Calculated properties

A neutral Ce vacancy in Th2CeO6 (Immm) (36-atom cell) was studied in DFT (PBEsol), where its net spin moment of the cell equals 4 μB and its largest spin moment on one atom equals 0.362 μB.
An atomically thin sheet of BiSbSe₂Te was studied in PBE+D3(BJ), where its electron affinity equals 4.69 eV.
La on the Y site (LaY) in CsCl-type YCu (3.7% La substitution) was studied in DFT (PBE), where its density of states within about 0.4 eV of the Fermi level equals 0.688 states/eV per atom.
The (010) surface of dialuminum triselenide (Al₂Se₃) (Cc, No. 9) (film thickness 10.0 Å) was studied in DFT (PBEsol), where its electron affinity equals 4.14 eV.
Within SevenNet-l3i5+D3(BJ) (machine-learned potential), ordered In₀.₂₅Ga₀.₇₅N (P4̄3m, No. 215) is found to have a transverse speed of sound in a polycrystal of 3.482 km/s and an elastic Debye temperature of 498.7 K.
The (11-20) surface of InGaN2 (P3m1) (8.4 Å film) was studied in PBE+D3(BJ) (remark: doubtful: it includes the strain energy of another functional's geometry), where its surface energy equals 1.66 J/m2.
Within DFT-LDA, Li4Fe4S4Te3Se (P3m1) is found to have a formation energy of -0.49 eV/atom.
Within rev-vdW-DF2, Ga on the Pb site (GaPb) in PbNi₃SnS₂ (R3̄m, No. 166) (substitution level 1/4) (remark: doubtful) is found to have a density of states within about 0.4 eV of the Fermi level of 0.513 states/eV per atom.
An atomically thin sheet of palladium(II) selenite (PdSeO₃) (P2₁/m, No. 11) (number of layers: 1) was studied in rev-vdW-DF2, where its hole mass (harmonic mean over directions) equals 2.025 m_e.
Within optB88-vdW, the (112̄0) surface of SrZn₂As₂ (P3̄m1, No. 164) (film thickness 8.5 Å) is found to have an electron affinity of 3.04 eV.
Within DFT (PBEsol), the (010) surface of BaH2 (Pnma) (6.2 Å film) is found to have a surface energy of 0.53 J/m2.
Within r2SCAN meta-GGA, the (001) surface of PdNiSi2 (P21/m) (17.5 Å film) is found to have a density of states within about 0.2 eV of the Fermi level of 0.342 states/eV per atom.
ordered LuSe₀.₂₅S₀.₇₅ (Pm3̄m, No. 221) was studied in DFT (PBE), where its density equals 8.968 g/cm³, its mean distance to the nearest neighbour equals 2.726 Å, its lattice constant a equals 5.452 Å, its mean distance from S to its 6 nearest neighbours equals 2.726 Å and its mean distance from Se to its 6 nearest neighbours equals 2.726 Å.
Within DFT (PBE), Bi on the S site (BiS) in dilithium sulfide (Li₂S) (Immm, No. 71) (+3.6% (110) epitaxial strain, dopant fraction 1/8) is found to have a substitution energy of 4.31 eV.
The (100) surface of Ag₂NiSn (Pmn2₁, No. 31) (film thickness 6.8 Å) was studied in DFT (PBEsol), where its density of states within about 0.2 eV of the Fermi level equals 0.567 states/eV per atom.
Within r2SCAN+D4, the (100) surface of ordered Hg₀.₂Zn₀.₈Se₀.₈Te₀.₂ (Imm2, No. 44) (film thickness 4.2 Å) is found to have an ionization potential of 5.72 eV.
Within PBE+D3, neutral antisite K on the Cs sublattice (KCs) in ordered Cs₀.₂₅K₀.₇₅Cl (Pm3̄m, No. 221) (32-atom host supercell, chemical potentials taken from the elemental phases) is found to have a formation energy of -0.26 eV.
Within DFT (PBEsol), a neutral Cl vacancy (VCl) in muriate of potash (KCl) (32-atom host supercell, Cl-rich regime) (remark: doubtful: it includes the strain energy of another functional's geometry) is found to have a formation energy of 5.06 eV.
Within PET-MAD-S 1.6 (machine-learned potential), ordered AlGaP₀.₅Sb₀.₅Bi (C2, No. 5) is found to have a formation energy of -0.16 eV/atom.
Fe2CoNi (Imm2) was studied in DFT (PBE), where its volume equals 11.3 Å³/atom.
Within DFT (PBE), SnPbSi₆ (R3m, No. 160) is found to have a volume of 24.3 Å³/atom.
The (001) surface of ordered RuGe₀.₅Si₀.₅ (P2₁, No. 4) (film thickness 14.3 Å) was studied in PET-MAD-S 1.6 (machine-learned potential), where its surface energy equals 2.34 J/m2.
Al2SeS (P63mc) was studied in HSE06@PBE, where its calculated band gap equals 1.92 eV.
N on the O site (NO) (next to 2 Ir and 1 Ti) in TiIr₂NbO₈ (Cmmm, No. 65) (substitution level 1/16) was studied in DFT (PBE), where its density of states within about 0.4 eV of the Fermi level equals 0.318 states/eV per atom.
TiSn₂SSe₅ (Cm, No. 8) was studied in r2SCAN+rVV10, where its density of states within about 0.4 eV of the Fermi level equals 0.206 states/eV per atom.
Within DFT (PBEsol), ordered Sn₀.₇₅Ge₀.₂₅ (P4̄m2, No. 115) is found to have a volume of 32.3 Å³/atom.
Within PBE+D3(BJ), a neutral I vacancy (VI) (site 1 of 2) in beta-bismuth(I) iodide (cell size N_atoms = 24) (remark: doubtful) is found to have a net spin moment of the cell of 0.498 μB and a largest spin moment on one atom of 0.074 μB.
Within MACE-MPA-0 (machine-learned potential), zinc metasilicate (ZnSiO₃) (R32, No. 155) is found to have an elastic constant C44 of 78.83 GPa, a Poisson's ratio (Hill average) of 0.332, a longitudinal speed of sound in a polycrystal of 7.758 km/s, a transverse speed of sound in a polycrystal of 3.895 km/s and an elastic Debye temperature of 621.1 K.
Neutral antisite P on the As sublattice (PAs) (site 4 of 5) in Ga₂Al₅P₂As₅ (Cm, No. 8) (cell size N_atoms = 42) was studied in DFT (PBE), where its mean outward shift of the defect site's first shell of neighbours equals -0.068 Å and its largest shift of a host atom equals 0.068 Å.
Sn₂PtSSe₅ (Cm, No. 8) was studied in r2SCAN+rVV10, where its formation energy equals -0.49 eV/atom.
Within DFT (PBEsol), Ge on the Si site (GeSi) in zinc silicon nitride (ZnSiN₂) (R3m, No. 160) (substitution level 1/7) is found to have a substitution energy of 1.86 eV.
The (11-20) surface of SrCdF4 (R-3m) (7.9 Å film) was studied in revTPSS, where its electron affinity equals 2.33 eV.